DFT results

Calculations on a Nb atom occupying an In lattice site in corundum-type indium sulfide (1-in-12 replacement) with WC (remark: doubtful: the moment doesn't fit the electron count, so bands are partly filled on this k-mesh) yield a net spin moment of the cell of 1.375 μB and a largest spin moment on one atom of 0.683 μB.
Calculations on a neutral Ga vacancy in InGaSSe (C2/m, no. 12) (simulation box of 24 atoms) with rVV10 yield a net spin moment of the cell of 1 μB and a largest spin moment on one atom of 0.352 μB.
With DFT (r2SCAN), we obtain for a Bi atom occupying a Mn lattice site in Sr2MnTe2F2 (P-4m2, no. 115) (1-in-4 replacement) a net spin moment of the cell of 4 μB and a largest spin moment on one atom of 4.460 μB.
With DFT-LDA, we obtain for a W atom occupying a vanadium lattice site in wolframite-type indium vanadate (P2/c, no. 13) (1-in-4 replacement) a net spin moment of the cell of 0.997 μB and a largest spin moment on one atom of 0.338 μB.